HSE06 run on near-interface N_O plus H in an a-Al₂O₃/a-InGaZnO₄ stack, within non-crystalline InGaZnO₄, 0.6 Å from interface no. 2 (remark: one site in one model; includes a wider rearrangement of the stack; not checked against measurements) finished: binding energy (positive if bound) relative to interstitial H 4.7 Å into the amorphous InGaZnO4 (Fermi level at the CBM of amorphous InGaZnO4) = 1.00 eV